Simulation summary

At the r2SCAN+rVV10 level, the reaction Hf(NEtMe)4 → Hf(NEtMe)3* + NEtMe* (Hf(NEtMe)4 = tetrakis(ethylmethylamido)hafnium) at a full inhibitor layer of acetic acid (bound by AcOH → C2H3O2* + ½ H2; 6.7 per nm²), less one molecule per cell, on pristine Cu(111) (in-plane cell area 1.48 nm²) (remark: not checked against measurements; the inhibitors move aside, over an unknown barrier) shows a transition-state energy (relative to the separated reactants) of 0.52 eV, an activation barrier (from the adsorbed state) of 1.31 eV, a shift of the transition-state energy by the inhibitor (inhibited less uninhibited surface, each at its best site) of 2.04 eV and a reaction energy (from the separated reactants to the adsorbed products) of -1.30 eV.